RbAgZrCl₆ (rubidium silver zirconium chloride) [P3̄1c, trigonal] by HSE06 → theoretical bandgap 3.84 eV
CsLiPuCl₆ (cesium lithium plutonium chloride) [P3̄1c, trigonal] by HSE06 → theoretical bandgap 2.88 eV
SrNiS₂O₈ [R3̄, rhombohedral] by HSE06 → theoretical bandgap 5.83 eV
NaAcTi₂O₆ (sodium actinium titanium oxide) [Imm2, orthorhombic] by r2SCAN → theoretical bandgap 2.39 eV
KVI₄ (potassium vanadium iodide) [P1̄, triclinic] by r²SCAN+U+rVV10 → theoretical bandgap 0.65 eV
Cu₃Si (copper silicide) [Cmcm, orthorhombic] by r2SCAN → theoretical bandgap 0.00 eV
C8H12ClN3O3S [P21] by HSE06 → theoretical bandgap 3.99 eV
Sr₃WO₆ (strontium tungsten oxide) [P2₁/c, monoclinic] by GW (G0W0@r²SCAN) → theoretical bandgap 5.14 eV
La3RhPt2In3 [P-62m] by r2SCAN → theoretical bandgap 0.00 eV
Bi₂CuRhO₆ (bismuth copper rhodium oxide) [P2₁/c, monoclinic] by HSE06 → theoretical bandgap 0.81 eV
MgHfPt2 [Fm-3m] by r2SCAN → theoretical bandgap 0.00 eV
GaZnON [Pca2₁, orthorhombic] by HSE06 → theoretical bandgap 2.68 eV
Rb₂ZrO₃ (rubidium zirconium oxide) [Cmcm, orthorhombic] by r2SCAN → theoretical bandgap 4.25 eV
Al2CS [P-4m2] by HSE06 → theoretical bandgap 1.18 eV
FeLi₃HP₂O₈ [P1̄, triclinic] by HSE06 → theoretical bandgap 4.33 eV
MgK₂Br₂Cl₂ [I4/mmm, tetragonal] by HSE06 → theoretical bandgap 5.73 eV